Calculated properties

Calculations on monoclinic RaIrPtSe₄O₂ (space group C2) with DFT (r2SCAN) yield a density of states N(E) averaged over approximately EF ± 0.4 eV of 0.659 states/eV per atom.
Calculations on a (11-20) slab of rhombohedral BaLa₃ (space group R-3m) (11.2 Å film) with MS-B86bl (remark: doubtful: it includes the strain energy of another functional's geometry) yield a surface energy per unit area of 0.57 J m-2.
With DFT-LDA, we obtain for Se substituting for C (site 1 of 7) in 21R-SiC (space group R3m) (14.3% Se) (remark: doubtful) a net spin magnetic moment per cell of 0.076 μB and a largest atomic spin magnetic moment of 0.037 μB.
Calculations on Au at the Pd position (Au_Pd) in tetragonal LaPdGa₂Al₄ (space group P4/mmm) (1 in 4) with TPSS yield a density of states N(E) averaged over approximately EF ± 0.4 eV of 0.232 states/eV per atom.
Calculations on a film, in (10-10) orientation, of VNi₃ (about 8 Å thick, with Cu for the outermost Ni) with BEEF-vdW yield a density of states N(E) averaged over approximately EF ± 0.2 eV of 0.799 states/eV per atom.
Calculations on a (110) slab of cubic CsKSiH₆ (space group F-43m) (8.6 Å film) with HISS+SOC yield a CBM depth below vacuum of 1.76 eV.
With DFT (r2SCAN), we obtain for the neutral Au vacancy (V_Au) (12-fold site) in orthorhombic Mg₈Au₃Bi₂ (space group Cmmm) (26-atom cell, from the pure elements) a defect formation energy of 1.03 eV.
With OFR2, we obtain for the neutral Cd vacancy (V_Cd) in hexagonal Zr₅CdPb₃ (space group P6₃/mcm) (36-atom cell) a density of states N(E) averaged over approximately EF ± 0.4 eV of 0.794 states/eV per atom.
Calculations on Au substituting for Cu in MgCu2In (space group P63/mmc) (1 in 12) with DFT (PBEsol) yield an energy of substitution of -0.67 eV.
Calculations on a (110) slab of tetragonal FeCo₅Ga₄ (space group P4/mmm) (6.0 Å film) with DFT (r2SCAN) yield a density of states N(E) averaged over approximately EF ± 0.2 eV of 0.480 states/eV per atom, a spin polarisation near the Fermi level of -10.76 % and a largest atomic spin magnetic moment of 3.124 μB.
Calculations on a (010) slab of orthorhombic ordered In₀.₈Al₀.₂P₀.₄Sb₀.₆ (space group Imm2) (8.8 Å film) with HISS+SOC yield an ionisation energy of 5.01 eV.
Calculations on a neutral Mn interstitial in MnCr2S4 (space group P-1) (28-atom cell) with HISS yield a calculated largest energy gap near the Fermi level of 0.607 eV, a calculated gap between the highest occupied and lowest unoccupied levels of 0.343 eV, a net spin magnetic moment per cell of 3 μB and a largest atomic spin magnetic moment of 4.376 μB.
With DFT (PBEsol), we obtain for the neutral Co vacancy (V_Co) in hexagonal LuCo₃B₂ (space group P6/mmm) (36-atom cell) a density of states N(E) averaged over approximately EF ± 0.4 eV of 0.582 states/eV per atom.
With DFT (PBEsol), we obtain for neutral antisite Au on the Sr sublattice (Au_Sr) in tetragonal Sr₂CoAuN (space group P4/mmm) (30-atom cell, from the pure elements) a defect formation energy of 2.52 eV.
With HISS, we obtain for Cr at the Sn position (Cr_Sn) in L12 Ni₃Sn (space group Pm-3m) (1 in 8) a density of states N(E) averaged over approximately EF ± 0.4 eV of 0.472 states/eV per atom and a largest atomic spin magnetic moment of 3.453 μB.
Calculations on Ca3Mg2Au3 (space group P63/mcm) with AM05 yield a density of states N(E) averaged over approximately EF ± 0.4 eV of 0.542 states/eV per atom.
With HSE12s, we obtain for neutral antisite Ga on the Al sublattice (Ga_Al) in rhombohedral GaAlSe₃ (space group R3c) (30-atom cell) a calculated largest energy gap near the Fermi level of 0.863 eV and a calculated gap between the highest occupied and lowest unoccupied levels of 0.863 eV.
Calculations on the neutral H interstitial (Hᵢ) in rhombohedral MgZn₆O₇ (space group R3) (28-atom cell, from the pure elements) with hybrid DFT (HSE06) (remark: doubtful: it includes the strain energy of another functional's geometry) yield a defect formation energy of 1.87 eV.
Calculations on a neutral Cd vacancy (site 1 of 6) in Cd3ZnS4 (space group P3m1) (48-atom cell, from the pure elements) with OFR2 (remark: doubtful: it includes the strain energy of another functional's geometry) yield a defect formation energy of 4.11 eV.
With vdW-DF3-opt1, we obtain for a (11-20) slab of trigonal YAgS₂ (space group P3m1) (4.0 Å film) a CBM depth below vacuum of 3.61 eV.
Calculations on Pb at the Al position (Pb_Al) in tetragonal ordered Mg₃Ga₀.₅Al₀.₅ (space group P4/mmm) (1 in 4) with DFT (r2SCAN) yield a cell parameter a of 4.334 Å, a c-axis length of 8.824 Å, a mean dopant-site bond length (CN = 12) of 3.155 Å and a ΔV_atom/V_atom of 1.524 %.
Calculations on the (110) surface of Na2LiCoH6 (space group Fm-3m) (4.9 Å film) with DFT (r2SCAN) yield an ionisation energy of 4.50 eV.
Calculations on Bi substituting for Ge (site 1 of 3) in BaGe2 (space group Pnma) (1 in 32) with SevenNet-l3i5 (machine-learned potential) yield an energy of substitution of 0.26 eV.
With DFT (PBEsol), we obtain for monoclinic Sr₂Ni₅PdSn (space group Cm) a cell volume per atom of 17.0 Å3/atom.